Benchmark for CdCl2-type CdBr2

Formation energy
- calculated, vdW-DF3-opt2: -0.865 eV/atom
- calculated, PBE+D3(BJ): -1.083 eV/atom
- calculated, PET-MAD-S 1.6+D3(BJ) (machine-learned potential): -1.241 eV/atom
- calculated, r²SCAN+rVV10: -1.048 eV/atom
- calculated, PET-OMat-S+D3(BJ) (machine-learned potential): -1.12 eV/atom
- calculated, r²SCAN+D4: -1.058 eV/atom
- calculated, r²SCAN+D3(BJ): -1.238 eV/atom
- calculated, HSE06+D3: -0.986 eV/atom
- calculated, PBE+D3: -1.058 eV/atom
- experiment: -75.8 kcal/mol, or -1.1 eV/atom (formation enthalpy, 298 K)
- experiment: -316.2 kJ/mol, or -1.092 eV/atom (formation enthalpy, 298 K)
- experiment: -314.3 kJ/mol, or -1.086 eV/atom (formation enthalpy, C19, 298 K)
- experiment: -316 kJ/mol, or -1.09 eV/atom (formation enthalpy, 298 K)

Static dielectric constant
- calculated, r²SCAN+D4: 7.4
- calculated, r²SCAN and r²SCAN+rVV10: 7.4
- calculated, r²SCAN+rVV10: 7.4
- calculated, PBE+D3(BJ): 8.111
- experiment: 8.6 (C19, low frequency)

Lattice constant a
- calculated, rev-vdW-DF2: 4.008 Å
- calculated, PBE+D3(BJ): 3.998 Å
- calculated, r²SCAN+D3(BJ): 3.992 Å
- experiment: 3.95 Å
- experiment: 3.985 Å (CdCl2 type)
- experiment: 3.96 Å (C19)